Calculated properties

## Ba2Au2GaSn (P2_1/c), 2 + 2 superlattice
DFT-PBEsol results
E_f: -0.66 eV per atom